Calculated properties

[r2SCAN+rVV10] C₁₅H₉ClN₄O in P1̄: hole effective mass at 13° from [011̄] = 1.1 m_e, hole effective mass at 19° from [011] = 8.1 m_e
[r2SCAN meta-GGA] Li₃Y₃HfS₈ in R3̄m: hole effective mass in the ab plane = 2.4 m_e, c-axis hole effective mass = 0.51 m_e
[r2SCAN+rVV10] C₁₁H₉AuCl₃N in P1̄: hole eff. mass (8° from bc-plane normal) = 9.2 m_e, hole effective mass m_h* at 29° from the b* axis = 14 m_e, hole effective mass m_h* at 10° from [001] = 34 m_e
[r2SCAN meta-GGA] Na2Al2SnO6 in P-31m: hole effective mass in the ab plane = 12 m_e, c-axis hole effective mass = 2.8 m_e
[r2SCAN+U] CsEuMnO3 in Cmcm: hole effective mass along [010] = 4.5 m_e, c-axis hole effective mass = 4.9 m_e, m*_h,a = 5.9 m_e
[r2SCAN+rVV10] Ag3InAl2Se6 in I-4: hole effective mass in the ab plane = 1.4 m_e, c-axis hole effective mass = 0.90 m_e
[r2SCAN meta-GGA] Sn3(PO4)2 in P21/c: hole effective mass at 2° from [101] = 1.1 m_e, hole effective mass along [010] = 2.1 m_e, hole effective mass at 24° from [101̄] = 2.9 m_e
[r2SCAN+rVV10] FrAuPuSe₃ in Cmcm: c-axis hole effective mass = 0.77 m_e, m*_h,a = 3.6 m_e